amorphous SiO2 with 4.1 F atoms/nm², band of the symmetric Si-F stretch of F bonded to Si (one mode per cell), 1.5 nm² supercell
functional: r²SCAN+rVV10
remark: one small patch, and a learned potential made the glass
average length of the stretching bonds: 1.576 Å
Cartesian interatomic force constant along the bond: 31.8 eV/Å²
proportion of the band due to the named motion: 72 %

clean Si(001)-2×1, band of the Si-Si stretch of Si bonded to two Cl and two Si (mixed with the symmetric Si-Cl stretch of Cl bonded to Si; the higher in wavenumber of 2 such; one mode per cell) at the reacting site after the step SiCl2(g) → SiCl2* (at the two atoms of one dimer (bare Si and bare Si)), 2.4 nm² cell
functional: DFT (PBEsol)
remark: the product may have lower forms
average length of the stretching bonds: 2.326 Å

bare β-Si3N4(0001), band of the antisymmetric C-H stretch of CH3 bonded to C (6 modes per cell) at the reacting site after the step Hf(NEtMe)4 → Hf(NEtMe)3* + NEtMe*, 1.5 nm² cell
functional: rev-vdW-DF2
remark: the product may have lower forms
average length of the stretching bonds: 1.102 Å

otherwise H-covered Ge(110), band of the Ge-H stretch of GeH bonded to three Ge (one mode per cell) at the reacting site before the step SiH4(g) → SiH3* + H* (at two bonded surface atoms (bare Ge and bare Ge)), 1.4 nm² cell
functional: DFT (PBEsol)
average length of the stretching bonds: 1.558 Å

hydroxylated α-Al2O3(0001), with 15.3 bridging OH per nm², band of the antisymmetric C-H stretch of CH3 bonded to Si (4 modes per cell) at the reacting site after the step O-H* + SiMe2(NMe2)2 → O-SiMe2(NMe2)* + HNMe2, 1.4 nm² cell
functional: r²SCAN+rVV10
remark: the product may have lower forms
average length of the stretching bonds: 1.094 Å
Cartesian interatomic force constant along the bond: 30.0 eV/Å²

hydroxylated monoclinic HfO2(-111), with 2.3 terminal OH and 2.3 bridging OH per nm², band of the O-H stretch of OH bonded to Hf (one mode per cell) at the reacting site before the step O-H* + ZnEt2 → O-ZnEt* + C2H6, 1.3 nm² cell
functional: DFT (PBEsol)
average length of the stretching bonds: 0.972 Å